First-principles data

Formula  Space group  Case  Functional  Remark  Result
Si(100)-(2×1):H,OH with one of each on every dimer and all OH along the same edge of the row  -  surface O atom (bonded to H, and to B of the adsorbate; donating an H bond to O; 0.7 Å above the adsorbate-free surface's top heavy atom) beside reacted BCl3 (split into BCl2HO (with OH from the slab, with no bond to the surface) and Cl (on Si)), at a coverage of 0.85/nm²  r2SCAN on r2SCAN+rVV10 geometries  other products may be lower  Bader atomic charge q(O) in the electronic ground state -1.48 e; Q_Bader of O (final state, incl. core-hole charge) -0.89 e
α-cristobalite SiO2(101) with 4.9 single silanols per nm²  -  O atom (in C4H12NOSi; bonded to H and Si; accepting an H bond from O, donating an H bond to O) of the adsorbed product of the step O-SiH2(NEt2)* + N2O → O-SiH(NEt2)(OH)* + N2 (earlier: SiH2(NEt2)2 binds at O-H and loses NEt2 as HNEt2), coverage 0.61 per nm²  r2SCAN on r2SCAN+rVV10 geometries  the product may have lower forms  Bader atomic charge q(O) in the electronic ground state -1.49 e; Q_Bader of O (final state, incl. core-hole charge) -0.87 e; extra electrons in the adsorbate's Bader volumes with the core hole relative to the ground state (overestimate of charge transfer) 0.13
hydroxylated α-Al2O3(0001), with 15.3 bridging OH per nm²  -  O atom (in a molecule with no bond to the surface; bonded to H and C; accepting 2 H bonds from O, donating an H bond to O) of intact adsorbed MeOH, coverage 0.73 per nm²  r2SCAN on r2SCAN+rVV10 geometries  -  Bader atomic charge q(O) in the electronic ground state -1.25 e; Q_Bader of O (final state, incl. core-hole charge) -0.73 e; extra electrons in the adsorbate's Bader volumes with the core hole relative to the ground state (overestimate of charge transfer) 0.13
wurtzite ZnO  #186  magnesium-on-zinc substitution neighboring a gallium-on-zinc substitution (Mg(Zn)–Ga(Zn)), charge +1, atom: O with 1 Ga at 1.88 Å, 1 Mg at 2.00 Å and 2 Zn at 2.03 Å, 1.9 Å from the defect  r2SCAN  -  ground-state q_Bader(O) -1.36 e; defect-induced change in the Bader charge on oxygen -0.09 e